NiAl (space group Pm-3m), adsorbed atomic O on the (110) surface, unreconstructed, with the step along [1-11], on the vicinal (5 4 -1) surface with terraces 10.5 Å wide, one O per 9.9 Å of step, with O at the step, bonded to 1 Al of the step's edge, 1 Al of the terrace and 1 Ni of the step's edge by GGA-PBEsol (remark: converged only to about 0.04 eV) → change in the work function from the clean surface's 0.06 eV
copper (space group Fm-3m, #225), platinum impurity atom on the (111) facet, unreconstructed, with the A step (close-packed, with a square microfacet), on the vicinal (557) surface with terraces 12.4 Å wide, one Pt per 7.6 Å of step, with Pt in place of a step-edge Cu atom by GGA-PBEsol (remark: converged only to about 0.04 eV) → change in the work function from the clean surface's 0.16 eV
metallic rhodium (space group Fm-3m, #225), tungsten impurity atom on the (111) facet, unreconstructed, with the B step (close-packed, with a triangular microfacet), on the vicinal (332) surface with terraces 12.3 Å wide, one W per 8.0 Å of step, with W in place of a top-layer Rh atom at the step's foot by GGA-PBEsol (remark: converged only to about 0.04 eV) → change in the work function from the clean surface's 0.06 eV